compound & space group & system & method & remark & result \\
\hline
tetragonal KLiTe & P4/nmm & -1% biaxial strain parallel to (001) & SevenNet-l3i5 (machine-learned potential) & - & energy relative to the unstrained cell 0.616 meV/atom; mean in-plane stress, positive in tension -0.326 GPa \\
monoclinic ordered Hf0.25Zr0.5Ti0.25Si2 & Cm & - & DFT-LDA & - & density of states within about 0.4 eV of the Fermi level 0.268 states/eV per atom \\
trigonal In2AlSbAs2 & P3m1 & -1.6% biaxial strain parallel to (0001) & DFT (PBEsol) & - & energy relative to the unstrained cell 5.181 meV/atom; mean in-plane stress, positive in tension -1.855 GPa \\
Hf5Zr2C7 & I4/mmm & -1% biaxial strain in the (001) plane & PET-OMAD-S (machine-learned potential) & - & volume 12.2 Å³ per atom \\
trigonal HfTiNbN3 & P3m1 & - & r2SCAN meta-GGA & - & density of states within about 0.2 eV of the Fermi level 0.356 states/eV per atom \\
trigonal ordered Ta0.5Nb1.5VN3 & P3m1 & +0.75% biaxial strain parallel to (0001) & DFT (PBE) & - & density of states within about 0.4 eV of the Fermi level 0.190 states/eV per atom; energy relative to the unstrained cell 2.448 meV/atom; mean in-plane stress, positive in tension 5.255 GPa \\
trigonal CaTiMoO6 & P312 & uniaxial strain ε = -1% along [0001] & DFT (PBE) & - & volume 12.9 Å³ per atom \\
rhombohedral ordered OsIn0.5Ga0.5Zn2 & R-3m & - & r2SCAN meta-GGA & doubtful: it includes the strain energy of another functional's geometry & formation energy 0.35 eV per atom \\
MgAl2ZrO6 & R32 & - & r2SCAN meta-GGA & - & hole mass (harmonic mean over directions) 0.895 m_e \\
cubic RuSi2 & Fm-3m & - & DFT (PBE) & - & density of states within about 0.2 eV of the Fermi level 0.757 states/eV per atom; mean Fermi velocity 5.627 10⁵ m/s \\
trigonal SnWS3Se & P3m1 & - & rev-vdW-DF2 & - & volume 21.2 Å³ per atom \\
hexagonal BiNbSe4 & P-6m2 & -3.6% biaxial strain parallel to (0001) & PBE+D3(BJ) & - & strain normal to the (0001) plane 2.436 % \\
Hg2AsI & R3m & - & SevenNet-0 (machine-learned potential) & - & bulk modulus 17 GPa \\
tetragonal SiPb & I-4m2 & - & PW91 & - & formation energy 0.55 eV per atom \\
monoclinic ordered Cs0.5Na1.5S & C2/m & using the CsAg3S2 cell parameters & PET-OMat-S (machine-learned potential) & without LO-TO splitting & highest zone-center phonon 305 cm⁻¹ \\
TiMoSe2Te2 & - & sheet, on the lattice of WMoSe2Te2 & DFT (PBEsol) & - & mean distance to the nearest neighbour 2.591 Å; height between the outermost atoms 3.769 Å; mean distance from the Ti site to its 8 nearest neighbours 2.775 Å \\